crystal	space group	theory	splitting of the top two valence bands [eV]
Fr2PtS2	No. 71	r2SCAN+rVV10	1.04
MgZn2N2	No. 164	DFT-r2SCAN	0.00
MgGe2O5	No. 15	DFT-r2SCAN	0.10
C7H9Br4NTi	No. 41	r2SCAN+rVV10	0.00
Ca3WO6 (tricalcium tungstate)	No. 148	DFT-r2SCAN	0.01
CsGe	No. 142	DFT-r2SCAN	0.08
AuGeP	C2	DFT-r2SCAN	0.44
RbKHgCl4	No. 11	r2SCAN+rVV10	0.00
LiAgSc2Se4	No. 10	DFT-r2SCAN	0.01
BiCuTe2	No. 62	r2SCAN+rVV10	0.00
Sr3CaGe2	Ibam	DFT-r2SCAN	0.09
Sr2(HF)2(HF2)2(PF6)F	No. 91	DFT-r2SCAN	0.00
K2LiAsO4	No. 12	DFT-r2SCAN	0.02
Ra2Po3	No. 2	r2SCAN+rVV10	0.23
AuAl5S8	No. 216	DFT-r2SCAN	0.00
CsIn7S9	Pmmn	r2SCAN+rVV10	0.00
Sr7CaTi8O24	No. 221	DFT-r2SCAN	0.00
CsTlAg2Cl4	No. 23	r2SCAN+rVV10	0.62
C13H14N2O6S	No. 2	r2SCAN+rVV10	0.04
BaAg2SiSe2S2	No. 5	r2SCAN+rVV10	1.49
K2Mg2AsP	No. 99	r2SCAN+rVV10	0.00
NH4Zn4(NH3)(PO4)3	No. 2	DFT-r2SCAN	0.01
K2SCl6	Fm-3m	r2SCAN+rVV10	0.35
Rb2TlTaO4	No. 82	DFT-r2SCAN	0.82
Rb3AgGe4	No. 59	DFT-r2SCAN	0.00
Sc3SnS6	R-3	DFT-r2SCAN	1.36
Sr3Ac2UN6	C2/m	DFT-r2SCAN	0.14
Tl2AgIn3F12	No. 166	DFT-r2SCAN	0.00
K2Li2P2O7	C2/c	DFT-r2SCAN	0.00
CsK2SrCl5	No. 71	r2SCAN+rVV10	0.00
ordered Mg0.5Cd0.5S	No. 141	DFT-r2SCAN	0.00
LiCaBr3	No. 11	r2SCAN+rVV10	0.02